When a parallel bilayer of PtS2 with its upper layer shifted 7/12 of the cell's long diagonal from AbC CaB stacking (sites lettered from the bottom, anions in capitals, AbC AbC is at 1/3) is calculated with r2SCAN+rVV10 (remark: not checked against measurements), the energy difference ΔE from the AbC AbC configuration is 28.16 meV per unit cell and the vdW gap d_vdW (atomic plane to atomic plane) is 3.103 Å.
When a parallel bilayer of PtSe2 on HfSe2 in AbC CaB stacking (sites lettered from the bottom, anions in capitals, strained to a common lattice) is calculated with optB86b-vdW (remark: not checked against measurements; sensitive to the choice of valence shells), the energy difference ΔE from the AbC AbC configuration is 100.20 meV per unit cell and the vdW gap d_vdW (atomic plane to atomic plane) is 3.650 Å.
We ran optB86b-vdW on a parallel bilayer of HfSe2 in AbC CaB stacking (stacking written from the bottom layer up, anion sites capitalized) (remark: not checked against measurements; sensitive to the choice of valence shells) and found that its energy difference ΔE from the AbC AbC configuration is 86.88 meV per unit cell and its vdW gap d_vdW (atomic plane to atomic plane) is 3.626 Å.
When a parallel bilayer of ZrSe2 in AbC CaB stacking (stacking written from the bottom layer up, anion sites capitalized) is calculated with optB86b-vdW (remark: not checked against measurements; sensitive to the choice of valence shells), the energy difference ΔE from the AbC AbC configuration is 91.83 meV per unit cell and the vdW gap d_vdW (atomic plane to atomic plane) is 3.568 Å.